DFT results

Q: What does HSE06 on r2SCAN+rVV10 geometries give for wz-AlN:La (8.33 at.% of cations) with La in unbroken [0001] columns (stress-free, Al44La4N48 cell, uniform polarization reversal through the layered hexagonal structure)?
A: The calculated E_gap (at the transition state) is 3.25 eV.

Task: estimate the HSE06 + Boltzmann transport with a constant relaxation time result for SrNi2Ge (P6_3/mmc) (r2SCAN structure) (remark: the same calculation in r2SCAN missed its lab check on Hall coefficients for a constant mean free path; so anisotropic that a polycrystal's value can lie far from the mean).
Answer: ordinary Hall coefficient for B ∥ a and ω_cτ ≪ 1 at 295 K (R_H < 0 for electrons) -1.05 ×10⁻¹⁰ m³/C, ordinary Hall resistivity per unit field ρ_H/B at 295 K for weak B along c (negative for electron-like conduction) 1.07 ×10⁻¹⁰ m³/C and orientation-averaged normal Hall coefficient at 295 K (low field, negative for n-type conduction) -0.344 ×10⁻¹⁰ m³/C

Q: What does r2SCAN-D4/SMD//B3LYP-D4 give for aqueous Ge-H bond breaking on germanium (GeH(GeH3)2-H cluster) with HF as the etching species (no further explicit waters, etchant at 1 mol/L, direct path with no adduct) (remark: this method missed its lab check; ωB97M-V's barriers for Ge and SiGe are far above those from measured etch rates)?
A: The ΔG‡ at 25 °C (maximum rise in G from the reactants or any prior minimum) is 162.4 kJ mol⁻¹ and the log10 of the reaction rate per bond in 1/s from the Eyring equation at 25 °C with 1 M etchant is -15.6.

Q: What does r2SCAN-D4//ωB97X-D3(BJ) give for the gas-phase dipolar dissociation e⁻ + In(SiH3) → In⁺ + SiH3⁻ + e⁻ (remark: not checked against measurements)?
A: The thermodynamic threshold energy at 0 K is 6.56 eV.

Task: estimate the RPBE result for Ti substituting for Al at the Σ9 (221)[1-10] symmetric tilt grain boundary in CsCl-type NiAl (one solute atom per 0.74 nm²) (remark: not checked against measurements).
Answer: impurity segregation energy at the most favourable site with respect to a substitutional lattice site in bulk NiAl (negative = exothermic) -0.45 eV

Task: estimate the r2SCAN result for an excess oxygen atom in a-W2N (in one cell, at the most stable site, with nearby atoms W 1.99, W 2.05, W 2.25, N 2.27 Å away) (remark: a learned potential made the glass).
Answer: lowest of the three O vibrational frequencies with host atoms fixed 320 cm⁻¹, partial-Hessian vibrational frequency (only the O atom displaced, middle of three modes) 493 cm⁻¹ and vibrational frequency ν_max of O (highest of 3 modes, fixed host) 666 cm⁻¹

Q: What does rev-vdW-DF2 give for Ti(C2H4)Br3 on Al-terminated gamma-TiAl(110) (remark: this method missed its lab check)?
A: The ΔE_form (ref. Ti(s), HBr(g), CH4(g), H2(g)) is -3.97 eV.

Task: estimate the PBEsol result for wurtzite-type Al0.75Sc0.25N with yttrium substituted on 16.7% of the cation sites (stress-free, one quasi-random Al28Sc12Y8N48 cell, single domain) (remark: the same calculation in r2SCAN+rVV10 missed its lab check).
Answer: d33 35.9 pm/V, d31 -13.6 pm/V, d15 -3.5 pm/V and thin-film piezoelectric coefficient d33,f along c, substrate-clamped 15.87 pm/V

Q: What does r2SCAN give for an O atom (bonded to 1 In and 3 Zn; 3.94 Å from the defect) at an O vacancy (charge +2; the missing O was bonded to 1 In, 1 Ga and 2 Zn; nearest metals Zn at 2.3 Å, In at 2.7 Å, Zn at 2.7 Å, Ga at 2.9 Å and Ga at 3.3 Å) in non-crystalline In–Ga–Zn oxide with [In]:[Ga]:[Zn] = 3:1:2 (remark: such values missed their lab check; a learned potential made the glass)?
A: The C_Q(¹⁷O) is 2.08 MHz and the electric-field-gradient (EFG) asymmetry η is 0.38.

Q: What does transition-state theory on ωB97M-V//r2SCAN+rVV10 give for the ligand transfer F* + AlCl2(CH3) → Cl* + AlFCl(CH3), which hands Cl to a top Si atom (originally bonded to 3 O and 1 F) on (101) surface of α-cristobalite SiO2 with 4.9 F/nm² (1.63 nm² cell) (remark: r2SCAN+rVV10 missed its lab check on barriers; a higher saddle may lie on the way; the products lie above the transition state)?
A: The log10 of the pseudo-first-order rate constant in s⁻¹ per free site, from the gas at 1 Torr and 150 °C is -3.4, the log10 of the pseudo-first-order rate constant in s⁻¹ per free site, from the gas at 1 Torr and 250 °C is -2.8, the log10 of the pseudo-first-order rate constant in s⁻¹ per free site, from the gas at 1 Torr and 350 °C is -2.3, the log10 k (k in s⁻¹) at 150 °C, starting from the adsorbed state is 1.4, the log10 k (k in s⁻¹) at 250 °C, starting from the adsorbed state is 3.4 and the log10 k (k in s⁻¹) at 350 °C, starting from the adsorbed state is 4.7.

Q: What does r2SCAN+rVV10 give for 2H-WS2 (P63/mmc) with 12.5% of the W atoms replaced by Ta (2.3×10²¹ cm⁻³) (bulk layered crystal, periodic array of neutral dopants, at the undoped r2SCAN+rVV10 lattice, site symmetry -6m2) (remark: not checked against measurements)?
A: The average bond length around Ta is 2.430 angstrom, the distance of Ta from the ideal lattice position is 0.00 angstrom and the average first-shell distance around the replaced atom in the undoped lattice is 2.409 angstrom.

Q: What does transition-state theory on r2SCAN+rVV10 give for bis(ethylcyclopentadienyl)ruthenium adsorbed on a full inhibitor layer of acetylacetone (enol) (bound by Hacac + OH* → C5H7O2* + H2O; 2.8 per nm²) on model of the native oxide film on cobalt, wurtzite CoO(0001) with bridging OH at a surface density of 5.7 nm⁻² (1.40 nm² cell, gas at 10 Pa) (remark: not checked against measurements; with estimated vibrations)?
A: The base-10 logarithm of the equilibrium fractional coverage of the intact adsorbate at 250 °C, without reactions is -7.4.

Q: What does optB88-vdW//rev-vdW-DF2 give for the F-transfer step from adsorbed CF3 to the Rh(211) surface, CF3* → CF2* + F* (remark: not checked against measurements)?
A: The reaction energy relative to isolated adsorbed species, without coadsorbate interactions is -0.82 eV.

Q: What does optB88-vdW//rev-vdW-DF2 give for MoO2Cl2* + Si* → MoO2Cl* + SiCl* on Mo(110) (16.9 Si/nm² precoverage) (1.12 nm² cell) (remark: the same calculation in rev-vdW-DF2 missed its lab check on clean surfaces' barriers; the surface itself rearranges; the layer rearranges into a higher form than its reference, and a lower one may exist; a ligand has nearly left the adsorbed molecule)?
A: The reaction barrier referenced to the separately adsorbed reactants is 0.83 eV.

Task: estimate the scalar-relativistic LDA result for a free pair of neutral argon and rubidium atoms (lowest electronic state found, relative to the separate atoms) (remark: not checked against measurements).
Answer: pair potential V(r) at r = 1.1 Å 93.84 eV, pair potential V(r) at r = 1.2 Å 66.26 eV, pair potential V(r) at r = 1.3 Å 47.77 eV, pair potential V(r) at r = 1.4 Å 35.03 eV, pair potential V(r) at r = 1.5 Å 25.48 eV and pair potential V(r) at r = 1.6 Å 18.50 eV

Q: What does PBEsol on r2SCAN geometries give for Al at an Ru site in a-Ru70Ta30 (mean over sites) (remark: not checked against measurements; a learned potential made the glass; sites were chosen for an easy hop of the host's atom)?
A: The attractive interaction energy with a neighbouring Ru vacancy (negative if repulsive) is 0.20 eV and the barrier to jump into a neighbouring Ru vacancy is 0.18 eV.